Simulation summary

In the lab, TiO2 (rutile, P42/mnm) shows a mean surface energy of 2.2 J/m² (surface enthalpy).
Q: What does PBEsol+U give for the (001) surface of TiO2 [Pnma] (9.0 Å film) (remark: doubtful: it includes the strain energy of another functional's geometry)?
A: The surface energy is 0.8 J/m2.

Task: estimate the PBEsol result for the (110) surface of Ti2GaAl [Pmmm] (9.3 Å film) (remark: doubtful: it includes the strain energy of another functional's geometry).
Answer: surface energy 1.8 J/m2

Q: What does PBEsol give for a monoclinic In2GaAlAs4(010) slab [Cm, monoclinic] (4.2-Å-thick slab)?
A: The surface energy is 0.5 J/m2.

Q: What does PBE give for an orthorhombic SrAg2(110) slab [Imma, orthorhombic] (6.2-Å-thick slab)?
A: The surface energy is 0.7 J/m2.

Task: estimate the MACE-MPA-0 (machine-learned potential) result for the (100) surface of PtPdGeSi [Pmn21] (3.6 Å film).
Answer: surface energy 0.9 J/m2

Task: estimate the PBEsol result for a hexagonal NiHI(11-20) slab [P63/mmc, hexagonal] (11.1-Å-thick slab) (remark: doubtful: it includes the strain energy of another functional's geometry).
Answer: surface energy 0.4 J/m2

Task: estimate the PBEsol result for a L10 NiFe(101) slab (12.1-Å-thick slab).
Answer: surface energy 2.5 J/m2

Q: What does PBEsol give for the (100) surface of Pb2SnSe3 [Immm] (6.4 Å film)?
A: The surface energy is 0.6 J/m2.